First-principles data

| formula | case | functional | remark | adsorption energy before reaction (negative if bound) [eV] |
|---|---|---|---|---|
| α-cristobalite SiO2(101) with single silanols (one OH per surface Si) at 4.9 per nm² | reaction O-SiH2(NEt2)* + OH → O-SiH(NEt2)(OH)* + H (ligand's substitution by a radical; following O-H* + SiH2(NEt2)2 → O-SiH2(NEt2)* + HNEt2; the grafted Si is bonded to one O of the surface), 1.63 nm² slab cell | ωB97M-V//r2SCAN+rVV10 | not checked against measurements; an electron probably moves on adsorption; the surface has already gained unpaired spins | -2.15 |